Compound & Case & Theory & Remark & Result \\
\hline
H-terminated Ge(110) (one H per surface Ge atom) & etch step (*Ge)(*GeH)GeF2 + HF(g) + H2O(g) → (*Ge)GeF3 + *GeH2 + H2O(g) (HF breaking the Ge-Ge chain bond, with H2O as the proton's relay; once the site has reacted with 1 HF), lateral cell size: 1.36 nm² & r²SCAN+rVV10 & its k-points omit Γ, so the gap may be too wide & HOMO level of the slab before the etch step (E_vac = 0) -5.24 eV; E_LUMO (slab, before reaction, vs. vacuum) -3.19 eV; highest occupied energy level of the slab relative to vacuum after the reaction step and removal of any gaseous product -5.46 eV \\
H-terminated Si(111) (one H per surface Si atom) & etch step (*Si)GeCl3 + H2O(g) → *SiH + GeCl3(OH)(g) (H2O breaking the last Ge-Si back bond), lateral cell size: 1.15 nm² & r²SCAN+rVV10 & its k-points omit Γ, so the gap may be too wide & HOMO level of the slab before the etch step (E_vac = 0) -5.73 eV; E_LUMO (slab, before reaction, vs. vacuum) -4.30 eV; highest occupied energy level of the slab relative to vacuum after the reaction step and removal of any gaseous product -5.05 eV \\
β-Si3N4(0001) with 6.0 NH2 and 6.0 NH per nm² & etch step (*N)2(*NH)Si(OH) + HCl(g) → (*N)2SiCl(OH)···*NH2 (HCl adding across the Si-N back bond (to *NH)), 1.50 nm² cell & r²SCAN+rVV10 & - & HOMO level of the slab before the etch step (E_vac = 0) -4.49 eV; E_LUMO (slab, before reaction, vs. vacuum) -0.58 eV \\
H-terminated Si(001)-(2×1) & reaction SnCl2(g) + H* → SnHCl2* (insertion in a surface bond) at a surface Ge atom next to Si, computational cell spanning 2.36 nm^2 & r²SCAN+rVV10 & its k-points omit Γ, so the gap may be too wide & E_HOMO (slab, vs. vacuum, before reaction) -5.38 eV; pre-reaction slab LUMO (vs. vacuum) -3.39 eV \\